We ran r2SCAN+D3(BJ) on V substituting for Ta in ZrTi2TaN4 in P2/m (1 in 4) and found that its substitution energy E<sub>sub</sub> is -0.42 eV.

We ran HSE06 on the (110) surface plane of ordered In<sub>0.5</sub>Al<sub>0.5</sub>As<sub>0.5</sub>Sb<sub>0.5</sub> in Pmn2<sub>1</sub> (3.7-Å-thick slab) and found that its ionization energy is 5.62 eV.

When Mo on the Al site (Mo<sub>Al</sub>) (12-fold site) in Al<sub>8</sub>Fe<sub>5</sub> in I-43m (site fraction 1/16) is calculated with r²SCAN (remark: doubtful), the M<sub>tot</sub> per cell is 19.78 μ_B.

When ZrMn2B2 in I4/mmm is calculated with SevenNet-0 (machine-learned potential) (remark: without LO-TO splitting), the highest optical phonon frequency at Γ is 612 1/cm.